Calculated properties

We ran r2SCAN on a small hole polaron in benitoite-type KMgP3O9 and found that its polaron self-trapping energy is 0.82 eV, its trap level above the valence band edge is 2.20 eV and its lattice distortion energy is 1.38 eV.